Calculated properties

Compound; Space group; System; experiment; Method; Remark; Result
Cd2YCP; P4mm; -; -; PET-OMAD-S (machine-learned potential); -; "shear modulus (Hill average) 24.14 GPa; Young's modulus (Hill average) 64.27 GPa; elastic constant C11 171.1 GPa; elastic constant C12 65.97 GPa; elastic constant C13 69.20 GPa; elastic constant C33 50.07 GPa"
Li2AgBi; Fm-3m; -; -; DFT (PBE); -; density of states within about 0.4 eV of the Fermi level 0.232 states/eV per atom
Si2CGe; Cm; +2% biaxial strain parallel to (010); -; DFT (PBEsol); doubtful: the k-mesh, or the interpolation on it, may be too coarse; density of states within about 0.2 eV of the Fermi level 0.167 states/eV per atom
LaBi2AlO6; R3; at 7.5 GPa; -; PET-OMat-S (machine-learned potential); -; volume 14 Å³/atom
rocksalt PbTe; -; -; density = 8.164 g/cm³ (altaite, 293 K), a = 6.45 Å (cubic NaCl type, 300 K); r2SCAN meta-GGA; -; "density 7.964 g/cm³; mean distance to the nearest neighbour 3.268 Å; lattice constant a 6.536 Å; mean distance from the Te site to its 6 nearest neighbours 3.268 Å"
TaNbMo2P4; Imm2; +0.8% biaxial strain in the (100) plane; -; DFT (PBE); -; calculated band gap 0.0 eV
ScCuOTe; Pmm2; -; -; DFT (PBE); -; bulk modulus 74 GPa
NaPd3; I4/mmm; +3% biaxial strain parallel to (001); -; PET-OMat-S (machine-learned potential); -; volume 17 Å³/atom